First-principles data

compound & symmetry & case & method & E$_{vac}$ − E$_{CBM}$ [eV] \\
\hline
K$_{2}$SiF$_{6}$ (potassium hexafluorosilicate) & - & (110) film, about 12 Å thick, with Br for the outermost F & DFT-PBE & 2.47 \\
In2GaAl2As5 & R3m & (11-20) surface, 6.2 Å film & AM05 & 4.64 \\
In$_{3}$Ga$_{2}$P$_{5}$(100) surface & #119 & 6.1 Å film & PBE+D3 & 4.71 \\
YSc$_{2}$InN$_{4}$(100) surface & #119 & 4.6 Å film & DFT-PBE & 2.56 \\